Calculated properties

Within PBE, Ni2ZrSi (space group P6_3/mmc) is found to have a density of 7.01 g/cm³, an energy above competing phases of 54 meV/atom, a cohesive energy of 5.81 eV/atom and a states at Fermi level of 0.84 per eV per atom. RbSbB2O6 (space group Cc) was studied in PBE, where its formation energy equals -2.01 eV per atom. Within r2SCAN+rVV10, CoAlO2(OH)2 (space group Pmn2_1) is found to have a formation energy of -1.90 eV per atom. PdTeBr6 (space group C2/c) was studied in r2SCAN+rVV10, where its volume equals 31.4 Å³ per atom.